When the (110) surface of cubic Rb3Bi (space group Fm-3m) (9.5 Å film) is calculated with HISS+SOC (remark: doubtful: it includes the strain energy of another functional's geometry), the surface energy is 0.22 J/m². We ran HSE06 on the (100) surface of Mg3Hf2TaN6 (space group C2/m, monoclinic) (19.9 Å thick layer) (remark: doubtful: it includes the strain energy of another functional's geometry) and found that its surface energy is 1.27 J/m². We ran HSE06 on the (001) surface of PtCuAl4 (space group C2/m, monoclinic) (14.1 Å thick layer) (remark: doubtful: it includes the strain energy of another functional's geometry) and found that its surface energy is 1.86 J/m². When the (110) surface of Cs2LiFeCl6 (space group Fm-3m, cubic) (7.1 Å thick layer) is calculated with r2SCAN (remark: not the ground state), the surface energy is 0.19 J/m². We ran HSE06 on the (110) surface of FeCoGaSi (space group F-43m, cubic) (7.9 Å thick layer) (remark: doubtful: it includes the strain energy of another functional's geometry) and found that its surface energy is 1.76 J/m². When the (010) surface of PtAgO2 (space group C2/m) (7.7 Å film) is calculated with MACE-MPA-0 (machine-learned potential), the surface energy is 1.29 J/m². When the (100) surface of CsK2Au2 (space group Cmc2_1, orthorhombic) (5.1 Å thick layer) is calculated with HSE12s (remark: doubtful: it includes the strain energy of another functional's geometry), the surface energy is 0.12 J/m². When the (010) surface of SnTaNbO6 (space group Cm) (5.8 Å film) is calculated with PBEsol, the surface energy is 0.58 J/m². We ran r2SCAN on the (11-20) surface of SrCaRhGa (space group R3m) (4.3 Å film) and found that its surface energy is 0.67 J/m². We ran MACE-MPA-0 (machine-learned potential) on the (001) surface of Au5Zn2Ga2 (space group C2/m, monoclinic) (10.5 Å thick layer) and found that its surface energy is 0.47 J/m². We ran HSE06 on the (101) surface of Rb2ZrCl4Br2 (space group I4/m) (6.0 Å film) and found that its surface energy is 0.05 J/m². When the (110) surface of CsBr2 (space group I4/mmm) (3.4 Å film) is calculated with HSE06, the surface energy is 0.08 J/m².